First-principles data

PdSn₄ (space group Ccce) (+3% uniaxial strain along [100]) was studied in r²SCAN, where its longest Pd bond length in the first coordination shell equals 2.823 Å and its avg. transverse strain εT equals -0.957 %.
Within GGA-PBEsol, FeMn₃Pd₄ (space group P2/m) (+1% biaxial strain in the (001) plane) is found to have a longest Pd bond length in the first coordination shell of 2.924 Å and a strain component in the direction normal to (001) of -0.734 %.
In₄PbPd₆Sn (space group C2/m) (-0.5% biaxial strain in the (100) plane) was studied in r²SCAN, where its longest Pd bond length in the first coordination shell equals 3.569 Å and its strain component in the direction normal to (100) equals 0.607 %.
PdPtSi₂ (space group P2₁/m) (-2% biaxial strain in the (100) plane) was studied in r²SCAN, where its longest Pd bond length in the first coordination shell equals 2.929 Å and its strain component in the direction normal to (100) equals 2.076 %.
Within r²SCAN, HfPdSi (space group Pnma) (-3% biaxial strain in the (001) plane) is found to have a longest Pd bond length in the first coordination shell of 3.099 Å and a strain component in the direction normal to (001) of 2.380 %.
Within r²SCAN, Pd₅Zn₃ (space group Cmmm) (+3% biaxial strain in the (010) plane) is found to have a longest Pd bond length in the first coordination shell of 3.086 Å and a strain component in the direction normal to (010) of -3.606 %.
FePd2Ni (space group P2/m) (at 8 GPa) was studied in GGA-PBEsol, where its longest Pd bond length in the first coordination shell equals 2.643 Å and its (V − V0)/V0 equals -3.527 %.
Au₅Mg₃PdZn₃ (space group Imm2) (+0.5% uniaxial strain along [100]) was studied in r²SCAN, where its longest Pd bond length in the first coordination shell equals 2.752 Å and its avg. transverse strain εT equals -0.194 %.
PdSe₃SnTe (space group P2₁) (-1% uniaxial strain along [010]) was studied in r²SCAN, where its longest Pd bond length in the first coordination shell equals 2.801 Å and its avg. transverse strain εT equals 0.302 %.
Within GGA-PBEsol, HfNi₂PdSi₄ (space group Pm) (+1.2% uniaxial strain along [001]) is found to have a longest Pd bond length in the first coordination shell of 3.089 Å and an avg. transverse strain εT of -0.478 %.
Within r²SCAN, AgBaBiPdSb (space group Pma2) (at 3 GPa) is found to have a longest Pd bond length in the first coordination shell of 2.804 Å and a (V − V0)/V0 of -4.205 %.
Within GGA-PBEsol, Fe₂MnNi₇Pd₂ (space group Pmm2) (+1.5% biaxial strain in the (001) plane) is found to have a longest Pd bond length in the first coordination shell of 2.584 Å and a strain component in the direction normal to (001) of -1.764 %.